DFT results

crystal & space group & method & calculated direct band gap [eV] & calculated E_gap with SO coupling [eV] \\
\hline
monoclinic tin tantalum oxide (SnTaO₃) & C2 & HSE06 hybrid DFT & 0.10 & 0.00 \\